DFT results

* pristine TiN(100), reaction [C6H6N]* + Ru(EtCp)(NC4H4) → EtCp* + [C6H6N]Ru(NC4H4) (Ru(EtCp)(NC4H4) = (ethylcyclopentadienyl)(pyrrolyl)ruthenium) at a full inhibitor layer of aniline (bound by aniline → C6H6N* + ½ H2; 4.5 per nm²), 1.78 nm² cell: r2SCAN+rVV10 (remark: not checked against measurements; from a constrained structure, not a true saddle) ΔETS (vs. separated reactants) 5.91 eV